With DFT-HSE06, we obtain for interstitial C near the interface between nitrided SiO2 and the polar faces of 4H-SiC (1.8 Å into the amorphous SiO2 from interface 1, the Si face, (0001), of 4H-SiC against nitrided SiO2, bonded to 1 C + 1 H at charge +2, bonded to 1 C + 2 Si at charge -2) (remark: one site in one model; one charge is only metastable; the defect moves or rebonds away from this site; this method missed its lab check) a 0/-1 CTL referenced to the 4H-SiC VBM of 3.24 eV, a 0/-1 transition level below the CBM of 4H-SiC of -0.10 eV, a thermodynamic transition level ε(0/-1) relative to the valence band maximum of amorphous SiO2 of 5.78 eV and a CTL (0/-1) depth below the a-SiO2 CBM of 1.69 eV.